Calculations on PbZnTe2 in R3m with HSE06 yield a volume of 33.3 Å³/atom.
With a thermal average over PBEsol's bands (fitted to HSE06's), we obtain for Ag2BeGeSe4 in I-4 (carriers: electrons) an electrons' conductivity mass on HSE06's bands of 0.172 mₑ.
With Ziman's formula (on r2SCAN's electron-phonon coupling, with PBEsol's spin-orbit correction), we obtain for TlOs2O2Br4 in Cmmm (spin-orbit: if heavy) a rise of the phonon-limited resistivity with temperature at 300 K in r2SCAN, with any correction for spin-orbit coupling of 0.372 % per K.
Calculations on InS in C2/m (carriers: holes) with HSE06 with spin-orbit coupling where it matters, averaged at 300 K, over all directions yield a mean hole mass in HSE06 of 1.09 mₑ.
Calculations on Ge2N3H in P6_3/m with r2SCAN yield a formation energy of -0.16 eV/atom.
With r2SCAN+U, we obtain for GaCrTeO6 in P42nm (temperature: 300) (remark: without scattering by spins) a lattice thermal conductivity in its best direction at 300 K by the Boltzmann equation in r2SCAN+U of 29.94 W/(m K), a mean lattice thermal conductivity with one isotope of each element at 300 K by the Boltzmann equation in r2SCAN+U of 28.30 W/(m K), a lattice thermal conductivity along a at 300 K by the Boltzmann equation in r2SCAN+U of 26.42 W/(m K), a lattice thermal conductivity along b at 300 K by the Boltzmann equation in r2SCAN+U of 26.42 W/(m K) and a lattice thermal conductivity along c at 300 K by the Boltzmann equation in r2SCAN+U of 29.94 W/(m K).
With Boltzmann equation in r2SCAN, we obtain for RbMoF4 in P2_1/c (temperature: 300) a mean width of the phonons, as a share of their frequency, in r2SCAN at 300 K of 6.5 % and a share of the lattice thermal conductivity that is tunnelling between modes in r2SCAN at 300 K of 58 %.
Calculations on SnTa2MoTeSe2S3 in P-1 with r2SCAN yield a static dielectric constant of 37.6.
With r2SCAN, we obtain for CaHfV2O8 in I-4 a volume of 11.1 Å³/atom.
With r2SCAN, quasi-harmonic to first order, we obtain for zircon-type YAsO4 in I4_1/amd a mean linear thermal expansion at 300 K by r2SCAN of 3.8 10⁻⁶/K, a mean linear thermal expansion from 300 to 1000 K by r2SCAN of 4.9 10⁻⁶/K, a mean Grüneisen parameter at 300 K by r2SCAN of 0.66 and a thermal pressure coefficient at 300 K by r2SCAN of 1.51 MPa/K.
Calculations on Y2CTe in R-3m with r2SCAN+rVV10 yield a shear modulus of 62 GPa and a Young's modulus of 152 GPa.
With Boltzmann equation in r2SCAN, with Hg's mass set to 50, we obtain for HgSi3C3 in Pm-3n (temperature: 300, mass of: Hg, mass: 50.0) a mean lattice thermal conductivity at 300 K by the Boltzmann equation in r2SCAN, with one element's mass changed of 77.30 W/(m K), a lattice thermal conductivity in its best direction at 300 K by the Boltzmann equation in r2SCAN, with one element's mass changed of 77.30 W/(m K), a lattice thermal conductivity in its worst direction at 300 K by the Boltzmann equation in r2SCAN, with one element's mass changed of 77.30 W/(m K), a ratio of the best direction's lattice thermal conductivity to the worst's at 300 K by the Boltzmann equation in r2SCAN, with one element's mass changed of 1.00, a mean lattice thermal conductivity with one isotope of each element at 300 K by the Boltzmann equation in r2SCAN, with one element's mass changed of 80.14 W/(m K) and a mean width of the phonons, as a share of their frequency, at 300 K by the Boltzmann equation in r2SCAN, with one element's mass changed of 0.30 %.
Calculations on Ca6PdSi2 in P-62m with r2SCAN+rVV10 yield a volume of 27.2 Å³/atom.
With optB86b-vdW, we obtain for Pt2Cu in P-3m1 a volume of 14.3 Å³/atom.
With r2SCAN+rVV10, we obtain for NbNOF6(332) in I2_13 (remark: perhaps lowered by a distortion) a surface energy of 0.23 J/m2.
With Boltzmann equation in PET-MAD, on a structure that the potential relaxed and DFT didn't, we obtain for Li6PTe4I3 in R3 (temperature: 300) a share of the lattice thermal conductivity that is tunnelling between modes at 300 K by the Boltzmann equation in a learned potential of 8.16 %, a share of the heat-carrying phonons' scattering that is by four-phonon collisions at 300 K by the Boltzmann equation in a learned potential of 13.8 %, a free path beyond which half of the heat is carried at 300 K by the Boltzmann equation in a learned potential of 43.7 nm, a lattice thermal conductivity along a at 300 K by the Boltzmann equation in a learned potential of 1.17 W/(m K), a lattice thermal conductivity along b at 300 K by the Boltzmann equation in a learned potential of 1.17 W/(m K) and a lattice thermal conductivity along c at 300 K by the Boltzmann equation in a learned potential of 1.32 W/(m K).